Calculated properties

TaWS3Se [P3m1], Sb substituting for Se, 1 in 4; rev-vdW-DF2; density of states within about 0.4 eV of the Fermi level 0.550 states/eV per atom
Zr2Au [I4/mmm], Cu substituting for Au, 1 in 9; DFT-PBE; lattice constant a 3.302 Å; lattice constant c 11.64 Å; mean distance from the doped site to its 12 nearest neighbours 3.068 Å; change in volume per atom -0.811 %
CuAgInSn [P3m1], (11-20) surface, 6.4 Å film; revPBE; work function 4.06 eV
Hf2IrPtSi2 [Pmc21, orthorhombic]; DFT-r2SCAN; density of states within about 0.4 eV of the Fermi level 0.444 states/eV per atom
TiMo2Si6(001) surface [C222, orthorhombic], 6.5-Å-thick slab; DFT-PBEsol; mean distance to the nearest neighbour 2.509 Å; distance between the film's outermost nuclei 4.419 Å; shortest distance between two atoms 2.449 Å
naquite (FeSi); rev-vdW-DF2 (remark: doubtful: it includes the strain energy of another functional's geometry); formation energy -0.53 eV/atom [measured: formation enthalpy -80.33 kJ/mol (298 K)]
FeCo, slab cut parallel to the (110) plane, around 8 Å in thickness; DFT-PBEsol; magnetic moment 2.24 μB/atom
corundum-type In2S3, Mg_In, sublattice concentration 1/12; DFT-PBE; calculated widest gap near the Fermi level 0.608 eV; calculated gap between filled and empty levels 0.000 eV [measured: undoped In2S3 (I41/amd): band gap 2.1 eV]
ZrSi5N8 [I-4, tetragonal], neutral V_N (next to 3 Si), periodic cell with 28 atoms; DFT-r2SCAN; net spin moment of the cell 1 μB; largest spin moment on one atom 0.205 μB
Ge3Si3N8 [P-6, hexagonal], neutral O_i, periodic cell with 28 atoms; DFT-PBEsol; calculated widest gap near the Fermi level 3.003 eV; calculated gap between filled and empty levels 3.003 eV
W3Mo2(100) surface [C2/m, monoclinic], 19.5-Å-thick slab; PET-OMat-S (machine-learned potential); surface energy 3.40 J/m2
Ga4Se3S [P3m1, trigonal], neutral V_S, 32-atom simulation cell, with respect to the elemental phases; PET-MAD-S 1.6 (machine-learned potential) (remark: doubtful: it includes the strain energy of another functional's geometry); formation energy 3.66 eV
Mo3CrN4 [P-3m1], Co substituting for Cr, 1 in 4; DFT-r2SCAN; density of states within about 0.4 eV of the Fermi level 0.333 states/eV per atom; spin polarisation near the Fermi level -7.79 %; net spin moment of the cell 10.66 μB; largest spin moment on one atom 2.345 μB
WMoS2Se2 [P-6m2, hexagonal], neutral V_Mo, 24-atom simulation cell, with respect to the elemental phases; PBE+D3(BJ); formation energy 6.83 eV
AgCoO2 [P63/mmc, hexagonal], Zn_Co, dopant: Zn, 25%; DFT-PBE; calculated gap between filled and empty levels 0.000 eV; calculated widest gap near the Fermi level 0.278 eV
InGaZnO4 [R3m, rhombohedral], neutral In_i, biaxially strained by +0.8% in the (0001) plane (ordered-cell indices), supercell of 28 atoms, chemical potentials of the pure elements; PBE+D3 (remark: doubtful: it includes the strain energy of another functional's geometry); formation energy 4.88 eV
HfZrO4(010) surface [Pmmn, orthorhombic], 7.2-Å-thick slab; DFT-PBE; calculated smallest direct gap 3.652 eV
rutile-type IrO2(100) surface, 11.2-Å-thick slab; DFT-PBEsol; work function 6.15 eV
CoNiSi(110) surface [F-43m, cubic], 3.8-Å-thick slab; DFT-PBEsol (remark: doubtful: it includes the strain energy of another functional's geometry); surface energy 2.14 J/m2
MnP-type IrSi, As_Si, sublattice concentration 1/16; DFT-r2SCAN (remark: doubtful); density of states within about 0.4 eV of the Fermi level 0.357 states/eV per atom
Sb6SSe4Te4 [Cm], sheet, 2 layers; rVV10 (remark: doubtful); ionization potential 5.44 eV
InAl3O6 [R3], neutral Al vacancy (site 3 of 3), 40-atom cell, from the pure elements; SevenNet-l3i5 (machine-learned potential); formation energy 11.42 eV
NiFe(001) surface [P2/m, monoclinic], 22.6-Å-thick slab; CHGNet 0.3.0 (machine-learned potential); surface energy 1.09 J/m2
In2AlSb3(100) surface [I-4m2, tetragonal], 9.2-Å-thick slab; MACE-MPA-0 (machine-learned potential); surface energy 0.42 J/m2
MnTiO3-II, neutral Mn_Ti, 40-atom simulation cell, with respect to the elemental phases; DFT-r2SCAN (remark: doubtful: it includes the strain energy of another functional's geometry); formation energy 4.41 eV
TaNbC2(100) surface [C2/m, monoclinic], 15.9-Å-thick slab; DFT-PBE; mean distance to the nearest neighbour 2.185 Å; distance between the film's outermost nuclei 14.31 Å; shortest distance between two atoms 2.092 Å
Zr5Al2C3 [R-3m, rhombohedral], neutral Al_Zr (site 1 of 3), 30-atom simulation cell, with respect to the elemental phases; DFT-PBEsol; formation energy 3.66 eV
Hf3CN2 [I4/mmm], (001) surface, 6.9 Å film; PET-OMAD-S (machine-learned potential); surface energy 1.30 J/m2
AgPS3 [C2/m], (110) surface, 17.0 Å film; DFT-PBE; electron affinity 4.32 eV
Hf2Se3Te [P3m1, trigonal], neutral V_Te, periodic cell with 24 atoms; DFT-PBE; density of states within about 0.4 eV of the Fermi level 0.303 states/eV per atom
Bi2Sb2SeTe5, neutral Te-on-Sb antisite (next to 6 Te) in a sheet, 20-atom cell, from the pure elements; DFT-r2SCAN (remark: doubtful: it includes the strain energy of another functional's geometry); formation energy 1.18 eV
Ti4C2TeSe3 [Amm2, orthorhombic]; rev-vdW-DF2; energy of mixing from Ti2CTe2 and Ti2CSe2 in the I4/mmm structure -2.801 meV/atom